[DFT-HSE06] O-vacancy defect near the SiO₂/Si₀.₂₅Ge₀.₇₅(001) interface, Si₀.₂₅Ge₀.₇₅ strain-free, at a depth of 2.9 Å in amorphous SiO₂ from interface 2, 2-fold coordinated by Si (remark: one site in one model; one charge is only metastable; this method missed its lab check): (+2/+1) charge transition level above the VBM of Si₀.₂₅Ge₀.₇₅ = -0.27 eV, (+2/+1) charge transition level below the CBM of Si₀.₂₅Ge₀.₇₅ = 1.10 eV, (+2/+1) charge transition level above the VBM of amorphous SiO₂ = 4.11 eV, Ec − E(+2/+1), amorphous SiO₂ = 3.36 eV, (+2/0) charge transition level above the VBM of Si₀.₂₅Ge₀.₇₅ = -1.68 eV, (+2/0) charge transition level below the CBM of Si₀.₂₅Ge₀.₇₅ = 2.51 eV